Fr$_2$CsRbPt$_2$H$_4$ [Amm2]; DFT-PBEsol (remark: doubtful); hole conductivity effective mass (directional harmonic mean): 0.934 m_0